Calculations on BiInNi2O6 in R3 with PET-OMat-S (machine-learned potential) yield a cell volume per atom of 12.1 Å³/atom.

Calculations on B2 CoAl with RPBE yield a cell volume per atom of 11.8 Å³/atom.

Calculations on hexagonal In2GaAlO6 in P-6m2, No. 187 with MACE-MPA-0 (machine-learned potential) yield a cell volume per atom of 11.6 Å³/atom.

Calculations on monoclinic Na3NiP2O8 in C2/c, No. 15 with PBE+U yield a cell volume per atom of 11.9 Å³/atom.